First-principles data

According to mBEEF, As substituting for P in Ti4CP2N (P-3m1) (1 in 8) has a DOS near E$_F$ (about ±0.4 eV) of 0.409 states/eV per atom. According to GGA-PBEsol, a neutral Pt-site vacancy (next to 4 Au and 8 Pt) in tetragonal AuPt$_6$W (P4/mmm) (calculated in a cell of 32 atoms) has a DOS near E$_F$ (about ±0.4 eV) of 0.735 states/eV per atom. According to LDA, monoclinic Mo$_6$W$_3$Nb$_2$ (C2/m) has a DOS near E$_F$ (about ±0.4 eV) of 0.555 states/eV per atom. At the MS-B86bl level, a Sb-for-Sn substitution in trigonal SnGeSe$_3$ (P-31m) (1 of 6 replaced) (remark: doubtful: the cells may differ in a second way, such as a distortion that only some of them made, so their differences needn't come from the stated change) shows a DOS near E$_F$ (about ±0.4 eV) of 0.290 states/eV per atom. According to r²SCAN, a neutral Co-site vacancy (next to 4 Co and 8 Ni) in tetragonal Cu$_2$Ni$_3$Co$_2$ (I4mm) (calculated in a cell of 35 atoms) has a DOS near E$_F$ (about ±0.4 eV) of 0.812 states/eV per atom, a degree of spin polarisation around E$_F$ of -63.78 %, a total magnetization of the cell of 26.72 Bohr magnetons and a largest on-site spin moment of 2.047 Bohr magnetons. At the HSE level, a Sb-for-Se substitution in tetragonal NpOSe (P4/nmm) (1 of 8 replaced) (remark: doubtful) shows a DOS near E$_F$ (about ±0.4 eV) of 0.257 states/eV per atom and a degree of spin polarisation around E$_F$ of 11.98 %. At the r2SCAN+D3(BJ) level, a neutral Se-site vacancy (site 3 of 7) in monoclinic W$_3$TaSSe$_7$ (Cm) (calculated in a cell of 24 atoms) shows a DOS near E$_F$ (about ±0.4 eV) of 0.125 states/eV per atom. According to r2SCAN+rVV10, Ir substituting for Co in NbCo4Cu (F-43m) (1 in 16) has a DOS near E$_F$ (about ±0.4 eV) of 0.882 states/eV per atom, a degree of spin polarisation around E$_F$ of -46.21 %, a total magnetization of the cell of 20.52 Bohr magnetons and a largest on-site spin moment of 1.675 Bohr magnetons. At the GGA-PBEsol level, a Pb-for-Ga substitution in hexagonal AlGaLa (P6$_3$/mmc) (1 of 8 replaced) shows a DOS near E$_F$ (about ±0.4 eV) of 0.625 states/eV per atom. At the LDA level, trigonal VW$_3$S$_4$Se$_4$ (P3m1) shows a DOS near E$_F$ (about ±0.4 eV) of 0.200 states/eV per atom, a degree of spin polarisation around E$_F$ of -9.32 % and a largest on-site spin moment of 0.686 Bohr magnetons. At the HSEsol level, a neutral P vacancy in Y2InP (R-3m) (28-atom cell) shows a DOS near E$_F$ (about ±0.4 eV) of 0.410 states/eV per atom. At the SG4 level, TiRh2Ge (I4/mmm) shows a DOS near E$_F$ (about ±0.4 eV) of 0.511 states/eV per atom. At the GGA-PBEsol level, a Li-for-Cu substitution in orthorhombic In$_4$CuAg (Cccm) (1 of 6 replaced) shows a DOS near E$_F$ (about ±0.4 eV) of 0.360 states/eV per atom. At the r²SCAN level, a Se-for-vanadium substitution in trirutile V$_2$WO$_6$ (1 of 8 replaced) shows a DOS near E$_F$ (about ±0.4 eV) of 0.262 states/eV per atom, a degree of spin polarisation around E$_F$ of 94.42 %, a total magnetization of the cell of 15 Bohr magnetons and a largest on-site spin moment of 1.685 Bohr magnetons. According to r2SCAN+rVV10, a neutral Al antisite on the Hf site in tetragonal Al$_2$Ni$_3$PdHf$_2$ (P-4m2) (calculated in a cell of 32 atoms) has a DOS near E$_F$ (about ±0.4 eV) of 0.562 states/eV per atom. At the r²SCAN level, an Ag-for-Ir substitution (next to 8 Cu, 2 Ir and 2 Pt) in monoclinic Cu$_4$PtIr$_3$ (C2/m) (with 16.7% silver) shows a DOS near E$_F$ (about ±0.4 eV) of 0.849 states/eV per atom. According to HSE, rhombohedral Cu$_6$Ag (R-3) has a DOS near E$_F$ (about ±0.4 eV) of 0.227 states/eV per atom. At the r²SCAN level, orthorhombic CuCoNb (Amm2) shows a DOS near E$_F$ (about ±0.4 eV) of 0.917 states/eV per atom, a degree of spin polarisation around E$_F$ of -13.21 % and a largest on-site spin moment of 1.768 Bohr magnetons. At the HSEsol level, a Bi-for-vanadium substitution in L12 Pd$_3$V (1 of 8 replaced) (remark: not the ground state; doubtful: the run may have ended in a false, metastable or unconverged electronic or spin state) shows a DOS near E$_F$ (about ±0.4 eV) of 0.397 states/eV per atom, a degree of spin polarisation around E$_F$ of 30.34 %, a total magnetization of the cell of 12.22 Bohr magnetons and a largest on-site spin moment of 2.044 Bohr magnetons. At the GGA-PBEsol level, a neutral F-site vacancy (6-fold site) in tetragonal PdRb$_2$F$_5$ (P4/mmm) (calculated in a cell of 32 atoms) shows a DOS near E$_F$ (about ±0.4 eV) of 0.099 states/eV per atom. According to r²SCAN, cubic ordered TaW$_{0.5}$Mo$_{0.5}$ (Fm-3m) has a DOS near E$_F$ (about ±0.4 eV) of 0.734 states/eV per atom. At the GGA-PBEsol level, neutral interstitial Zr in rhombohedral Zr$_3$N$_2$ (R-3c) (calculated in a cell of 30 atoms) shows a DOS near E$_F$ (about ±0.4 eV) of 0.483 states/eV per atom. At the GGA-PBEsol level, a neutral O interstitial defect in tetragonal Pd$_6$ScSb (P4/mmm) (calculated in a cell of 32 atoms) shows a DOS near E$_F$ (about ±0.4 eV) of 0.436 states/eV per atom. According to HSE, orthorhombic Nb$_4$LiO$_6$ (Pmmm) has a DOS near E$_F$ (about ±0.4 eV) of 0.189 states/eV per atom.